- bare NiAl(110), surface Ni atom (bonded to 6 Al and 4 Ni, and to Cl of the adsorbate; 0.2 Å below the adsorbate-free surface's top heavy atom; one of 2 alike) beside reacted Cl2 (split into 2 × Cl (on Al and Ni)), coverage 1.08 per nm²: r2SCAN ΔSCF on r2SCAN+rVV10 geometries (remark: its lab check passed, but had no case like this; other products may be lower) Ni 2p3/2 core-electron binding energy (CEBE) from EF on a scale anchored to one measured line 852.48 eV, Ni 2p3/2 binding energy shift relative to the substrate peak -0.40 eV, initial-state Ni 2p3/2 chemical shift referenced to the substrate signal -0.31 eV, final-state component of the Ni 2p3/2 CLS (referenced to the substrate line) -0.09 eV
- bare NiSi(010), in the setting Pnma, whose b is the shortest axis, surface Ni atom (bonded to 4 Si, and to F of the adsorbate; 0.1 Å above the adsorbate-free surface's top heavy atom) beside intact adsorbed WF6, coverage 0.89 per nm²: PBEsol ΔSCF on r2SCAN+rVV10 geometries (remark: its lab check passed, but had no case like this; the thin slab distorts; the surface is metastable, as it has a lower form; partly dissociated, with a bond stretched by over 18%; its calibration, in a metal, may not carry over; at best metastable, as a reacted form is lower) Ni 2p3/2 core-electron binding energy (CEBE) from EF on a scale anchored to one measured line 852.67 eV